Task: estimate the PBE0-D3(BJ)//ωB97X-D3(BJ) result for the ionizing electron–HfCl(NH3) collision in the gas phase that yields the HfCl cation, a neutral NH3 fragment and 2 free electrons (remark: not checked against measurements).
Answer: minimum energy thermochemically required for the reaction at 0 K 8.06 eV